Computed values

| crystal | space group | theory | remark | result |
|---|---|---|---|---|
| CoAsTe | P2₁3, no. 198 | DFT (r2SCAN) | - | cell volume per atom 17.9 A^3/atom |
| CrZrF₆ | I4/mmm, no. 139 | r2SCAN+U | - | density-of-states mass of conduction electrons 11 mₑ; CB effective density of states at 300 K 9.4e+20 cm^-3; energy separation to the next conduction band of the same spin 0.29 eV; hole effective mass 31 mₑ; valence-band density-of-states effective mass 15 mₑ; effective valence band density of states (300 K) 1.4e+21 cm^-3 |
| Y₂MgMnO₆ | P2₁/c, no. 14 | r2SCAN+U | - | Vzz(Y) -7.38 ×10²¹ V/m²; EFG asymmetry parameter η at the Y site 0.27; Vzz(Mg) -0.37 ×10²¹ V/m²; EFG asymmetry parameter η at the Mg site 0.78; Mg quadrupolar coupling magnitude 1.79 MHz; highest NQR transition frequency for Mg 0.491 MHz |
| L12 FeNi₃ | - | DFT (r2SCAN) | - | shear modulus G 105 GPa; tensile modulus 270 GPa; lateral contraction ratio ν 0.29; mass density 8.87 g/cc; inverse volume compressibility 210 GPa; universal anisotropy 0.87 |
| ScCu₅Zn₇ | Imm2, no. 44 | DFT (r2SCAN) | - | wavelength of the dip in R(λ) 400 nm; reflectance at the dip minimum 48 % |
| NiIrSn2 | Pmma | DFT (r2SCAN) | - | CIELAB lightness L* 79; a* 0.00; b* value 7; C* (CIELAB color) 7 |
| PdPt₈In₂ | Immm, no. 71 | DFT (r2SCAN) | - | Fermi-level DOS projected onto Pd 4d orbitals (per eV per Pd atom) 0.74; Fermi-level DOS projected onto Pt 5d orbitals (per eV per Pt atom) 0.88; Fermi-level DOS projected onto In 5s orbitals (per eV per In atom) 0.062; Fermi-level DOS projected onto In 5p orbitals (per eV per In atom) 0.19 |
| K₂TlTe₂ | Ibam, no. 72 | r2SCAN+rVV10 | - | electronic DOS at the Fermi energy 0.36 per eV per atom |
| Rb₇NaSi₈ | Pa-3, no. 205 | r2SCAN shifted to the HSE06 gap | - | refractive index extrapolated to infinite wavelength 2.52; electronic contribution to the dielectric constant 6.34; refractive index n (λ = 589 nm) 3.03; threshold energy for direct absorption of 1 per micrometer 2.34 eV; computed absorption onset energy minus bandgap 0.03 eV; threshold energy for direct absorption of 10 per micrometer 2.38 eV |
| SrCaAg2As2 | P-3m1 | DFT (r2SCAN) | - | formation energy per atom -0.89 eV atom⁻¹ |
| VIrGa | Cmcm, no. 63 | DFT (r2SCAN) | - | Fermi-level DOS projected onto V 3d orbitals (per eV per V atom) 0.92; Fermi-level DOS projected onto Ir 5d orbitals (per eV per Ir atom) 0.33; Fermi-level DOS projected onto Ga 4s orbitals (per eV per Ga atom) 0.020; Fermi-level DOS projected onto Ga 4p orbitals (per eV per Ga atom) 0.12 |
| RhIrB | P2₁/m, no. 11 | DFT (r2SCAN) | - | formation energy per atom -0.27 eV atom⁻¹ |
| Zr₆Ru₅Al₇ | P6₃/mcm, no. 193 | DFT (r2SCAN) | - | CIELAB lightness L* 79; a* 1; b* value 4; C* (CIELAB color) 5 |
| MgMnI4 | R-3m | r2SCAN+U+rVV10 | - | spontaneous magnetization 0.28 T |
| C₂₀H₂₀CuF₆N₄P | I-4, no. 82 | r2SCAN+rVV10 shifted to the HSE06 gap | - | threshold energy for direct absorption of 1 per micrometer 3.32 eV; computed absorption onset energy minus bandgap 0.04 eV; threshold energy for direct absorption of 10 per micrometer 3.39 eV; direct absorption coefficient at 589 nm 0.00 per μm; η_max of an ideal 0.5 μm thick solar cell (direct transitions only) 2.1 % |
| CaIrAl₂ | Cmcm, no. 63 | DFT (r2SCAN) | metallic, and in good metals electrons carry most of the heat | Pugh ratio (K/G) 1.46; longitudinal wave velocity 4.52 km/s; transverse wave speed cT 2.71 km/s; Debye-averaged speed of sound 2.99 km/s; Debye characteristic temperature 328 K; minimum phonon thermal conductivity 0.75 W/mK |
| Ba4In6O13 | Iba2 | hybrid DFT (HSE06) | - | computed energy gap 1.65 eV |
| La₂MgPt₂ | P4/mbm, no. 127 | DFT (r2SCAN) | - | formation energy per atom -1.05 eV atom⁻¹ |
| Mg2MnNpO8 | Cmmm | hybrid DFT (HSE06) | - | computed energy gap 0.53 eV |
| Ag2InGaS4 | I-4 | r2SCAN shifted to the HSE06 gap | - | computed absorption onset energy minus bandgap 0.11 eV; threshold energy for direct absorption of 10 per micrometer 3.14 eV; direct absorption coefficient at 589 nm 2.8 per μm; η_max of an ideal 0.5 μm thick solar cell (direct transitions only) 22.9 % |
| CaScAu2Ga2 | P-3m1 | DFT (r2SCAN) | - | unscreened free-carrier plasma energy ħω_p 4.72 eV; minimum unscreened ħω_p over polarizations 4.37 eV; lowest volume plasmon energy Ep 12.62 eV; absorptance averaged over the solar spectrum in the opaque limit 48 %; daylight transmission at 10 nm thickness 27 %; spectral width of the hyperbolic regime 0.00 eV |
| BaPtZn₂ | R3m, no. 160 | DFT (r2SCAN) | metallic, and in good metals electrons carry most of the heat | Pugh ratio (K/G) 3.01; longitudinal wave velocity 3.28 km/s; transverse wave speed cT 1.58 km/s; Debye-averaged speed of sound 1.77 km/s; Debye characteristic temperature 182 K; minimum phonon thermal conductivity 0.43 W/mK |
| Li₂AuSn | F-43m, no. 216 | DFT (r2SCAN) | - | electronic DOS at the Fermi energy 0.24 per eV per atom |
| La4Bi2TeSe | P2/m | r2SCAN+rVV10 | - | real dielectric function ε1(633 nm) 8.2; imaginary part of the dielectric function at 633 nm 6.1 |
| AcNbO₄ | I4₁/a, no. 88 | r2SCAN shifted to the HSE06 gap | - | threshold energy for direct absorption of 1 per micrometer 6.10 eV; computed absorption onset energy minus bandgap 0.05 eV; threshold energy for direct absorption of 10 per micrometer 6.20 eV; direct absorption coefficient at 589 nm 0.00 per μm; η_max of an ideal 0.5 μm thick solar cell (direct transitions only) 0.0 % |
| LaRh2SnGe | P4/nmm | DFT (r2SCAN) | - | Vzz(Ge) -5.76 ×10²¹ V/m²; EFG asymmetry parameter η at the Ge site 0.00; Ge quadrupolar coupling magnitude 27.3 MHz; highest NQR transition frequency for Ge 4.55 MHz |
| IrAgZn₆ | Pmm2, no. 25 | DFT (r2SCAN) | - | formation energy per atom -0.14 eV atom⁻¹ |
| PdPtZn₄ | C2/m, no. 12 | DFT (r2SCAN) | - | ρλ along the worst axis 14.7 ×10⁻¹⁶ Ω m² |
| NaScZrO₄ | Pmc2₁, no. 26 | r2SCAN shifted to the HSE06 gap | - | refractive index extrapolated to infinite wavelength 1.94; electronic contribution to the dielectric constant 3.77; refractive index n (λ = 589 nm) 1.98; long-wavelength Δn 0.081; refractive-index anisotropy at 589 nm 0.085; Vd 39 |
| Y₂AgAl | P4/mmm, no. 123 | DFT (r2SCAN) | - | interband contribution to ε2 at 3 eV 12; interband contribution to ε2 at 5 eV 4.3 |
| RbAcCoO4 | P21/m | r2SCAN+U | - | ⟨V_Bader⟩(Rb) 28.0 Å^3; ⟨V_Bader⟩(Co) 9.1 Å^3; ⟨V_Bader⟩(Ac) 22.1 Å^3; ⟨V_Bader⟩(O) 17.8 Å^3 |
| BaSrTeS | R3m, no. 160 | r2SCAN + SOC | - | VB spin splitting 0.00 meV; energy separation of the spin-split conduction bands 0.00 meV |